glassy InGaZnO4, O atom (bonded to 2 In and 1 Ga; 3.06 Å from the defect) at an O vacancy holding one H (charge -1; as H on metal; the missing O was bonded to 3 In and 1 Ga; nearest metals In at 1.6 Å, In at 1.8 Å, In at 2.2 Å, Zn at 3.5 Å and Ga at 3.6 Å) by HSE06 on r2SCAN geometries (remark: such values missed their lab check; a learned potential made the glass; metals trap two of the electrons, and in HSE06 such forms are almost never as stable as charge +1) -> ¹⁷O quadrupolar coupling constant C_Q 4.71 MHz